Calculated properties

AlO(OH) (space group Fdd2) by DFT-r2SCAN → theoretical band-gap energy 6.9 eV
Cu4FeS12 (space group P2/m) by DFT-PBE → formation energy from the elements -0.1 eV atom⁻¹